Calculated properties

formula, space group, case, theory, CBM depth below vacuum [eV]
InAl4N5, I-4, "(100) surface, 7.1 Å film", HISS, 4.64
RbKNaSb, "F-43m, No. 216", "(110) surface, 8.6 Å thick film", DFT-r2SCAN, 1.64
CrSCl, "Pmmn, No. 59", "isolated sheet, thickness 1 layer", HSE12, 5.17
V2TiO5, "Cmcm, No. 63", "(001) surface, 9.7 Å thick film", DFT-HSE06, 2.92